First-principles data

MoRe$_4$C$_3$ (P-6m2), (0001) facet | r2SCAN | work function: 5.91 eV
MgAl3GeN5 (Pmn21) | r2SCAN | energy of formation: -1.26 eV/atom
Hf$_2$SnO$_5$ (R3m) | r²SCAN+rVV10 | energy of formation: -3.06 eV/atom
La2YCuO5 (P-6m2) | r2SCAN | net moment: 0.00 μB/atom
SnS3 (P-421m) | r²SCAN+rVV10 | volume: 21.1 Å³/atom
MnAuNbS$_4$ (P2/m) | r²SCAN+rVV10 | volume: 22.6 Å³/atom
MnCrTe$_2$ (P2/c) | r²SCAN+rVV10 | density: 6.30 g/cm³ | cohesive energy: 3.47 eV/atom | states at Fermi level: 0.176 per eV per atom
Ag$_2$PtZrO$_5$ (Pnma), compare: mixture | BEEF-vdW against the same mixture relaxed again | energy in BEEF-vdW above the mixture of its competing phases: -11 meV per atom